Calculated properties

[DFT (PBE)] Ga2Al3As4Sb in Cm, neutral As vacancy (site 2 of 4), 30-atom cell, from the pure elements (remark: doubtful): E_form = 3.75 eV
[r2SCAN meta-GGA] Al, neutral N interstitial, 36-atom cell: density of states N(E) averaged over approximately EF ± 0.4 eV = 0.376 states/eV per atom
[DFT (PBEsol)] Li4SiO4 in Cmcm: E_form = -2.43 eV atom⁻¹; vs observed: Li4SiO4 (P21/m): formation enthalpy = -543.2 kcal/mol (single crystal, 298 K)
[optB88-vdW] CdZnTe2 in R3m, Sb substituting for Te (next to 3 Cd and 1 Zn), 1 in 14 (remark: doubtful: it includes the strain energy of another functional's geometry): ΔE_sub = 1.59 eV
[DFT (PBEsol)] (11-20)-oriented hexagonal Y2In surface in P6_3/mmc, 10.6 Å film: surface energy per unit area = 1.04 J m-2
[GW (G₀W₀@PBEsol)] rhombohedral ScInGa2O6 in R3: calculated Eg = 4.41 eV
[Tersoff (force field)] orthorhombic Si3C in Imm2: atomic volume = 14.3 Å3/atom
[HSE06@PBE] (110)-oriented tetragonal GeSe2 surface in I-42d, 8.6 Å film: calculated Eg = 2.42 eV; vs observed: bulk GeSe2 (amorphous): optical gap = 2.25 eV
[HSE06@PBE] triclinic HgSbS3 in P-1, 2D slab, 2 layers: conduction band minimum below the vacuum level = 4.86 eV
[PBE+D4] (0001)-oriented 4H-Cu surface, 6.3 Å film (remark: doubtful): density of states N(E) averaged over approximately EF ± 0.2 eV = 0.357 states/eV per atom
[DFT-LDA] cubic antiperovskite Ca3GeO in Pm-3m (remark: doubtful): polycrystalline longitudinal sound velocity = 6.436 km s⁻¹, polycrystalline shear wave velocity = 4.003 km s⁻¹, θD from elastic constants = 487.4 K
[DFT (PBEsol)] hexagonal In2GaAlO6 in P-6m2, neutral O monovacancy (next to 1 Ga and 3 In), 30-atom cell: calculated widest band gap in the vicinity of the Fermi level = 0.670 eV, calculated E_gap (HOMO-LUMO) = 0.449 eV